Simulation summary

PET-OMat-S (machine-learned potential) run on MgCd2Zn3O6 in P3m1, Ag_Cd (site 2 of 2), 1 of 6 replaced finished: substitution energy = 2.45 eV